DFT results

crystal & symmetry & theory & result \\
\hline
K3Bi3US8 & R-3m & r2SCAN+rVV10 & unsigned quadrupole coupling constant (QCC) of Bi 63.5 MHz; Bi NQR frequency ν_NQR (highest line) 9.79 MHz \\
tetragonal Y2HfPt2 & P4/mbm & DFT-r2SCAN & free-carrier plasma energy without interband screening 3.23 eV; unscreened plasma energy (minimum over polarisation directions) 3.03 eV; lowest plasmon frequency 12.22 eV; opaque-surface solar absorptance α_sol 44 %; luminous transmittance of a 10 nm thick film 24 %; spectral extent of optical hyperbolicity 0.00 eV \\
orthorhombic KCeAuSe3 & Cmcm & r2SCAN+rVV10 shifted to the HSE06 gap & long-wavelength index of refraction 2.78; optical permittivity ε_opt 7.73; n at 589 nm 3.63; birefringence Δn at long wavelengths 0.436; birefringence at a wavelength of 589 nm 1.411; threshold energy for direct absorption of 1 per micrometer 1.78 eV \\
monoclinic ordered SnTe0.5S1.5 & C2/m & r2SCAN+rVV10 & band center ε_5p − E_VBM of occupied Te states -1.79 eV; n(S 3p) per atom summed over filled states 4.6; band center ε_3p − E_VBM of occupied S states -2.51 eV \\